Calculations on Y on Hf's site near the interface of monoclinic HfO2(001) on amorphous SiO2 (0.9 Å into the monoclinic HfO2 from interface 2, at a site bonded to 7 O) with HISS (remark: one site in one model; the same calculation in HSE06 missed its lab check) yield an E<sub>t</sub> − E<sub>V</sub> (+1/-1, m-HfO<sub>2</sub>) of 2.05 eV.